Simulation summary

r2SCAN ΔSCF run on orthorhombic Hf0.5Zr0.5O2 between W(001) electrodes with 6.0 more O per nm², Zr atom (bonded to 7 O at 2.04 to 2.49 Å; 2.9 Å from the defect's centre; 2.4 Å into the orthorhombic Hf0.5Zr0.5O2 from the electrode's outer plane that the polarization points towards) at a W vacancy (in the electrode's outer plane that the polarization points towards) in a stack (remark: atoms' shifts narrowly missed their lab check; one small model of the interface; the stack has a lower, rebuilt form; includes a wider rearrangement of the stack; atoms move off their sites; without the defect, a final state screened by an electron from the metal, up to 1 eV under the poorly screened one; a final state screened by an electron from the metal, up to 1 eV under the poorly screened one) finished: Zr 3d binding energy shift with respect to the same atom without the defect = 0.76 eV